First-principles data

diamond-cubic germanium in Fd-3m, S–As complex (S_{Ge}–As_{Ge}), experimental lattice constants, q = +1, C_3v point group / DFT (PBEsol) / average distance between the defect S and its 3 neighbouring Ge atoms in a supercell of 64 lattice sites sampled at a single k-point: 2.391 Å
interstitial O near the interface of amorphous HfO2 on amorphous In3GaZn2O8, 0.3 Å into the amorphous In3GaZn2O8 from interface 2, bonded to 1 Hf + 1 In + 1 O at charge 0, bonded to 2 Hf + 1 In at charge -2 / r2SCAN meta-GGA (remark: one site in one model; shallow levels aren't counted) / stable charge q between the valence and conduction band edges of a-In3GaZn2O8: 0.00 e
amorphous Ga-Zn mixed oxide with a molar Ga-to-Zn ratio of 1:5, O atom (bonded to 1 Ga and 2 Zn; to 1 Ga and 3 Zn without the defect; 3.68 Å from the defect) at interstitial H (charge +1; as a hydroxyl; nearest metals Zn at 2.6 Å, Zn at 2.6 Å, Zn at 2.7 Å, Zn at 3.1 Å and Ga at 3.4 Å) / r2SCAN meta-GGA (remark: such values missed their lab check; a learned potential made the glass; includes a lasting rearrangement of the glass; the sign means little, as η is near 1) / ¹⁷O quadrupole coupling C_Q (eQV_zz/h): -3.92 MHz / quadrupolar asymmetry parameter ηQ: 0.96
substrate-free ZrO2 film with a thickness of 6 cation layers, cut parallel to the (001) plane of the polar Pca21 crystal, P along c, 1×2 supercell, 2 × (OH⁻ on the P+ face, H⁺ on the P− face), 1 Al_Zr and 1 F_O per 53 Å² cell, dopants in the surface cation layer of the P+ face / r2SCAN+rVV10 (remark: not checked against measurements) / average change in bond vectors upon doping, cation layer 1 counted from the polarization-positive face: 0.17 Å / average change in bond vectors upon doping, cation layer 2 counted from the polarization-positive face: 0.07 Å / average change in bond vectors upon doping, cation layer 3 counted from the polarization-positive face: 0.02 Å / average change in bond vectors upon doping, cation layer 4 counted from the polarization-positive face: 0.01 Å / average change in bond vectors upon doping, cation layer 5 counted from the polarization-positive face: 0.00 Å / average change in bond vectors upon doping, cation layer 6 counted from the polarization-positive face: 0.00 Å
zinc blende gallium(III) arsenide, H–Sn complex (H_{i}–Sn_{Ga}), charge 0, atom: As with 3 Ga at 2.45 Å and 1 Sn at 2.83 Å, 2.8 Å from the defect / r2SCAN ΔSCF (remark: such values missed their lab check; one k-point can split like atoms by about 0.3 eV) / As 3d binding energy shift with respect to the pristine bulk: -0.23 eV / initial-state As 3d binding-energy shift with respect to the pristine crystal: -0.12 eV / final-state relaxation contribution to the As 3d BE shift from the perfect-lattice value: -0.11 eV
4H-carborundum in P63mc, O–Mg complex (O_{C}–Mg_{Si}), 4H polytype, charge +1, spin 1/2, on the hexagonal site of C and the quasi-cubic site of Si, about C1 symmetry, nucleus: Si with 4 C at 1.86 to 1.90 Å, 1.86 Å from the atom with the most spin / r2SCAN on HSE06 geometries / spin-up minus spin-down electron count in the atom's Voronoi cell: 0.004 electrons
divanadium nitride in P-31m, substitutional Cd on the vanadium site, element-rich limits at μi = μi(pure element) or where a vacancy formation energy reaches zero, other compounds neglected / r2SCAN meta-GGA (remark: not checked against measurements) / solution energy of Cd under V-rich conditions, relative to bulk Cd: 4.38 eV / solution energy of Cd under N-rich conditions, relative to bulk Cd: 2.74 eV
molybdenum monophosphide in P-6m2, silver impurity atoms dissolved, element-rich limits at μi = μi(pure element) or where a vacancy formation energy reaches zero, other compounds neglected / PBEsol on r2SCAN geometries (remark: the same calculation in r2SCAN missed its lab check) / activation energy for P-vacancy-mediated diffusion at equilibrium under Mo-rich conditions, referenced to the most stable site: 3.42 eV / activation energy for P-vacancy-mediated diffusion at equilibrium under P-rich conditions, referenced to the most stable site: 7.19 eV
7-cation-layer free-standing (0001) slab of hexagonal wurtzite ZnO (P63mc), 2×2 cell, with 2 × (OH⁻ added on the positive face and H⁺ added on the negative face), doped with 1 In for Zn and 1 N for O per 36 Å² cell, dopants in the outermost cation layer at the polarization's negative face / r2SCAN+rVV10 (remark: not checked against measurements; sensitive to the arrangement of H) / ΔE_vac(doped) − ΔE_vac(undoped) with ΔE_vac taken as positive minus negative polar face: -0.39 eV
monoclinic HfO2(010) film with Mo(110) top and bottom electrodes and 5.6 × 10¹⁴ cm⁻² of extra oxygen, O atom (bonded to 3 Hf at 2.04 to 2.13 Å; 2.6 Å from the defect's centre; 3.8 Å into the monoclinic HfO2(010) from the electrode's outer plane) at interstitial H (1.6 Å into the monoclinic HfO2(010) from the electrode's outer plane) in a stack / PBEsol ΔSCF on r2SCAN geometries (remark: atoms' shifts narrowly missed their lab check; one small model of the interface) / O 1s BE shift vs. the same atom without the defect: -0.11 eV / initial-state O 1s binding energy shift relative to the same atom in the defect-free structure: -0.16 eV / O 1s chemical shift due to final-state effects, relative to the same atom in the defect-free system: 0.05 eV
monoclinic HfO2 in P21/c, Ba on Hf's site, charge -1, spin 1/2, about C1 symmetry, nucleus: Ba with 8 O at 2.38 to 3.27 Å, part of the defect, 4.43 Å from the atom with the most spin / PBEsol on HSE06 geometries (remark: this charge is never the stable one; the isotropic part lacks core polarization) / isotropic ¹³⁷Ba hyperfine coupling a: 80.7 MHz / anisotropic ¹³⁷Ba hyperfine parameter b (A∥ = a + 2b): 33.6 MHz
silver at a Σ7 (321)[-111] symmetrical tilt grain boundary in body-centered cubic molybdenum, substitutional at Mo site, 5.38 solute atoms/nm² / r2SCAN meta-GGA (remark: the solute changed the boundary's structure) / d_min(Ag-Ag): 2.73 Å / shortest Ag–Mo interatomic distance: 2.78 Å / net Bader charge of the Ag solute atom: -0.32 e / segregation-induced normal expansion of the grain boundary, relative to the undecorated boundary: 0.08 Å
ZnS in P63mc, wurtzite structure, in tension along [2-1-10], other stresses relaxed / RPBE / Cauchy stress at 1% tensile strain: 0.82 GPa / Cauchy stress at 2.5% tensile strain: 1.99 GPa / Cauchy stress at 5% tensile strain: 3.79 GPa / Cauchy stress at 7.5% tensile strain: 5.33 GPa / Cauchy stress at 10% tensile strain: 6.58 GPa / Cauchy stress at 12.5% tensile strain: 7.59 GPa
CH3CH2OH* → CH3CHOH* + H* on Ru(0001) precovered with 1.3 cod nm⁻², 1.59 nm² cell, cod: 1,5-cyclooctadiene / optB88-vdW//rev-vdW-DF2 (remark: not checked against measurements) / ΔE_rxn (species adsorbed separately): -0.05 eV
2H-tungsten disulphide, Nb–N complex (Nb_{W}–N_{S}), 2H polytype, at the measured lattice, charge 0, Cs symmetry, local vibrational mode: the 3rd highest of 5 / r2SCAN meta-GGA / ν_harm(¹⁵N) − ν_harm(¹⁴N) for isotopic substitution of the defect N: -18.9 cm^-1
rutile SnO2 in P42/mnm, Ga on Sn's site next to In on Sn's site, charge -1, spin 1/2, about Cs symmetry, nucleus: Ga with 6 O at 1.91 to 2.13 Å, part of the defect, 2.13 Å from the atom with the most spin / HSE06 hybrid DFT / nuclear quadrupole coupling constant (NQCC) of gallium-69: -8.93 MHz / electric field gradient asymmetry parameter: 0.58 / spin-up minus spin-down electron count in the atom's Voronoi cell: -0.007 electrons / spin-up minus spin-down s occupation in the atom's PAW sphere: -0.002 electrons / l = 1 component of the spin population in the atom's PAW sphere: -0.005 electrons / Nd↑ − Nd↓ in the atom's PAW sphere: -0.001 electrons